Calculated properties

compound  symmetry  theory  remark  result
Ca2Sc2O5  C2/m  r2SCAN+D3(BJ)  doubtful  hole mass (harmonic mean over directions) 1.447 m_e
H4PdSr2  I4/mmm  DFT-PBEsol  -  hole mass (harmonic mean over directions) 1.028 m_e; shear modulus (Hill average) 23.04 GPa; Young's modulus (Hill average) 58.49 GPa; elastic constant C11 85.06 GPa; elastic constant C12 18.26 GPa
ordered Ga1.5In0.5S3  R3  r2SCAN+D3(BJ)  -  hole mass (harmonic mean over directions) 0.619 m_e
AlB3Ga3N7  R3m  TASK  -  hole mass (harmonic mean over directions) 0.677 m_e
RbNaAuSb  Ama2  DFT-PBEsol  -  hole mass (harmonic mean over directions) 0.521 m_e; shear modulus (Hill average) 6.20 GPa; Young's modulus (Hill average) 16.88 GPa; Poisson's ratio (Hill average) 0.361; longitudinal speed of sound in a polycrystal 2.250 km/s
Br4K2Pb  C2/m  DFT-r2SCAN  -  hole mass (harmonic mean over directions) 1.086 m_e
ordered SrSn2Te2.5S0.5  C2/m  DFT-PBEsol  -  hole mass (harmonic mean over directions) 0.096 m_e; shear modulus (Hill average) 21.48 GPa; Young's modulus (Hill average) 55.39 GPa; highest zone-centre vibration of the computed cell 221.8 cm⁻¹; Poisson's ratio (Hill average) 0.289; longitudinal speed of sound in a polycrystal 3.538 km/s
Au2ClCs3HRb  Pm  DFT-PBEsol  doubtful  hole mass (harmonic mean over directions) 0.917 m_e